Calculated properties

| compound | case | theory | remark | ΔEB(Zn 2p) with respect to the pristine-film Zn average [eV] |
|---|---|---|---|---|
| amorphous Ga-Zn oxide (Ga:Zn = 1:2) | Zn atom (with a share of the trapped electrons; neighbours O at 1.90, 2.10 and 2.15 Å; nearest metal Zn at 2.37 Å; 1.97 Å from the defect) at an O vacancy holding one H (charge -1; as H on metal; the missing O was bonded to 4 Zn; nearest metals Zn at 1.8 Å, Zn at 1.8 Å, Zn at 2.0 Å, Zn at 2.2 Å and Ga at 3.1 Å) | r2SCAN ΔSCF | not checked against measurements; a learned potential made the glass; it may ionize in a larger cell; metals trap two of the electrons, and in HSE06 such forms are almost never as stable as charge +1; without the cell's charged background, about 0.2 eV higher per unit of positive charge | -0.44 |